Computed values

Calculations on sodium chromium oxide in #12 (at 4.5 GPa) with GGA-PBE yield a max. atomic spin moment m$_{s}$ of 2.711 μ_B.
Calculations on C2 Nb1 V1 in #74 with GGA-PBE (remark: doubtful: it includes the strain energy of another functional's geometry) yield a relative energy E$_{rel}$ (reference: R$\bar{3}$m ordering) of 17.76 meV atom⁻¹.
With r2SCAN+SOC, we obtain for a sheet of tetrafluorosilane a frequency of the lowest Γ-point optical mode (negative values denote imaginary frequencies) of 184.6 1/cm.
With GGA-PBE, we obtain for La3MnBr3 in Pm-3m (no spin) a N(E) within ~0.4 eV of E$_{F}$ of 0.920 states/eV per atom.
Calculations on In1 N3 Sc1 Y1 in #156 ((10$\bar{1}$0) in-plane biaxial strain of -0.8%) with GGA-PBEsol yield a static k value of 43.
Calculations on a sheet of S1 Se3 W2 with GGA-PBE yield a theoretical E$_{g}$^dir of 1.585 eV.
Calculations on Cu2 S1 Se3 Sn1 Zn1 in #8 (+3% biaxial strain parallel to (001), zero out-of-plane strain) with PET-OMat-S (machine-learned potential) yield an E$_{strain}$ of 15.43 meV atom⁻¹ and an average in-plane stress (σ$_{xx}$ + σ$_{yy}$)/2 (tensile > 0) of 3.358 GPa.
With PET-OMAD-S (machine-learned potential), we obtain for Ge3 N8 Si2 Zr1 in #5 ((001) in-plane biaxial strain of +1.5%) an E$_{strain}$ of 5.082 meV atom⁻¹ and an average in-plane stress (σ$_{xx}$ + σ$_{yy}$)/2 (tensile > 0) of 4.771 GPa.